a CuInP2S6-type monolayer of CuBiP2S6 at the transition state of uniform reversal with its dipole like the polar form's, the polar form is taken with its dipole pointing up, in an applied vertical field D/ε0, positive upward, atoms held fixed; r2SCAN+rVV10 (remark: not checked against measurements); energy relative to its polar form at -2 V/nm: 179.39 meV per 10-atom cell; energy relative to its polar form at -1 V/nm: 182.94 meV per 10-atom cell; energy relative to its polar form at -0.4 V/nm: 185.15 meV per 10-atom cell; energy relative to its polar form at 0 V/nm: 186.65 meV per 10-atom cell; energy relative to its polar form at 0.4 V/nm: 188.18 meV per 10-atom cell; energy relative to its polar form at 1 V/nm: 190.51 meV per 10-atom cell